DFT results

Within r2SCAN+rVV10, a V_Mn[0] center in intermetallic Mn2PdAu3 [Cmmm, no. 65] (36-atom supercell, referenced to the pure elements) (remark: doubtful: it includes the strain energy of another functional's geometry) is found to have a defect formation energy of 1.5 eV.